{"formula": "KRbCa2As2", "sg": "P4mm", "xc": "DFT (PBEsol)", "harmonic mean of the directional hole effective masses [m0]": 0.950, "median photon energy hν for optical transitions [eV]": 3.584}
{"formula": "Nb2Co2GaSb", "sg": "I-42d", "xc": "r2SCAN+rVV10", "harmonic mean of the directional hole effective masses [m0]": 0.567}
{"formula": "HfS2", "sg": "R-3m", "case": "sheet, 1 layer", "xc": "MGGAC", "harmonic mean of the directional hole effective masses [m0]": 0.288}
{"formula": "Rb2NaLiTe2", "sg": "P-4m2", "xc": "DFT (r2SCAN)", "remark": "doubtful", "harmonic mean of the directional hole effective masses [m0]": 0.976}
{"formula": "GaAl3SbPAs2", "sg": "Amm2", "xc": "SCAN", "remark": "doubtful: the cell isn't fully relaxed", "harmonic mean of the directional hole effective masses [m0]": 0.183, "energy of mixing ΔE_mix (reference states: GaAl3P2As2 and GaAl3Sb2As2, both in space group Amm2) [meV atom⁻¹]": 9.662}
{"formula": "Cs2KNa3I6", "sg": "Cm", "xc": "DFT (r2SCAN)", "harmonic mean of the directional hole effective masses [m0]": 1.197, "energy of mixing ΔE_mix (reference states: CsK2I3 and CsNa2I3, both in space group P-3m1) [meV atom⁻¹]": 6.287}
{"formula": "SrMgO2", "sg": "P3121", "xc": "WC", "harmonic mean of the directional hole effective masses [m0]": 3.362}
{"formula": "SrPb2V2O8", "sg": "R-3m", "xc": "WC", "harmonic mean of the directional hole effective masses [m0]": 1.198}